With r²SCAN, we obtain for Pb substituting for Sn in Zr5Sn3C in P63/mcm (1 in 12) a density of electronic states g(E) within roughly 0.4 eV on either side of the Fermi level of 0.521 states/eV per atom. With HSE06, we obtain for Cs substituting for Ba (12-fold site) in Ba2Ta2O7 in Cmcm (1 in 8) (remark: doubtful: it includes the strain energy of another functional's geometry) a ΔE$_{sub}$ of 6.84 eV. Calculations on Cl substituting for S (site 3 of 3) in La3CuSiS7 in P63 (1 in 28) with r²SCAN yield a cell length a of 10.41 Å, a unit cell dimension c of 5.813 Å, a mean shortest interatomic distance from the doping site of 2.257 Å and a volumetric strain based on volume per atom of 0.187 %. Calculations on ScIn4N5 in I4/m with PBEsol yield a C$_{13}$ of 129.4 GPa, a C$_{33}$ of 282.8 GPa, a C$_{44}$ of 125.0 GPa, an isotropic Poisson ratio (VRH) of 0.263, an isotropic aggregate V$_P$ of 6.461 km/s and an aggregate shear-wave velocity V$_S$ of 3.662 km/s. With PBEsol, we obtain for Sn5SiGe8 in Cm a V/N of 26.6 Å³ per atom. Calculations on Ga2SiO5 in Cmcm with DD-r²SCANH yield a calculated E$_{gap}$ of 6.68 eV. Calculations on substitutional chlorine on the oxygen site (Cl$_{O}$) (site 6 of 6) in CaLaFeSnO$_6$ in Pc, no. 7 (on 1 of 24 sublattice sites) with N12 (remark: not the ground state; doubtful: it includes the strain energy of another functional's geometry) yield a ΔE$_{sub}$ of 2.54 eV. With SCAN+rVV10, we obtain for Mg$_2$SeI$_2$ in P-3m1, no. 164 a calculated E$_{gap}$ of 3.00 eV. Calculations on NbSeI(110) in F-43m, no. 216 (9.4 Å thick film) with PET-MAD-S 1.6 (machine-learned potential) yield a specific surface energy of 0.76 J/m². With TM, we obtain for a neutral Al vacancy in GaAlS2Se in Cm (30-atom cell) a maximum local spin moment of 0.115 Bohr magnetons. With vdW-DF-cx, we obtain for Ti$_3$Zr$_2$C$_2$N$_3$(100) in C2/m, no. 12 (17.9 Å thick film) a work function Φ of 3.51 eV. With MACE-MPA-0 (machine-learned potential), we obtain for Sc$_2$Co$_3$RhSn$_2$ in Fmmm, no. 69 an aggregate shear-wave velocity V$_S$ of 2.522 km/s and a θ$_D$^el of 337.4 K. With PBEsol, we obtain for the neutral Zn_{i} defect in KZnB3O6 in P-1, #2 (44-atom cell, from the pure elements) a defect formation enthalpy ΔH$_f$ of 2.30 eV. Calculations on a neutral vacancy on the gallium sublattice (V$_{Ga}$) in Zr$_{10}$Ga$_3$Sb$_3$ in P-62m, no. 189 (32 atoms/cell) with HSE06 yield a density of electronic states g(E) within roughly 0.4 eV on either side of the Fermi level of 0.535 states/eV per atom. Calculations on CaPtAl$_2$(11-20) in R3m, no. 160 (6.5 Å thick film) with r²SCAN+SOC (remark: doubtful: it includes the strain energy of another functional's geometry) yield a specific surface energy of 1.25 J/m². With PET-MAD-S 1.6+D3(BJ) (machine-learned potential), we obtain for ZrSnSe$_4$ in Cmc2$_1$, no. 36 an enthalpy of formation of -0.96 eV atom⁻¹. With r²SCAN, we obtain for Sc$_2$SiSe(001) in Cmcm, no. 63 (3.7 Å thick film) a density of electronic states g(E) within roughly 0.2 eV on either side of the Fermi level of 1.103 states/eV per atom. With PBEsol, we obtain for a neutral germanium antisite on the aluminum site (Ge$_{Al}$) in La$_3$AgAl$_3$Ge$_2$ in P31m, no. 157 (27 atoms/cell) a density of electronic states g(E) within roughly 0.4 eV on either side of the Fermi level of 0.437 states/eV per atom. With r²SCAN, we obtain for HfPd6Al in P4/mmm a cell length a of 3.944 Å and a unit cell dimension c of 7.794 Å. Calculations on Rb$_2$ZnAsH(100) in P2$_1$/m, no. 11 (13.4 Å thick film) with LDA yield a conduction band minimum below the vacuum level of 1.24 eV. With HISS, we obtain for Lu$_2$S$_2$Te in Immm, no. 71 a calculated smallest direct gap of 3.230 eV and a hole conductivity effective mass (directional harmonic mean) of 0.332 m_e. With r²SCAN, we obtain for Mn$_2$Hg$_5$(100) in P4/mbm, no. 127 (14.6 Å thick film) an average distance from each atom to its closest neighbor of 2.900 Å, a distance between the top and bottom atomic planes of the slab of 14.65 Å and a minimum nearest-neighbour distance of 2.857 Å. Calculations on SnZrPtSTe$_4$Se in Cm, no. 8 with PBEsol (remark: doubtful: the cell and its end members may not have kept one structure) yield an E$_{mix}$ (ref. SnPt$_2$STe$_4$Se and SnZr$_2$STe$_4$Se, both Cm) of 8.776 meV per atom. With r²SCAN, we obtain for Ca$_4$Co$_4$SiGeN$_2$ in C2/m, no. 12 an average bond length from Ge to its 4 closest atoms of 2.318 Å and an average bond length from Si to its 4 closest atoms of 2.253 Å.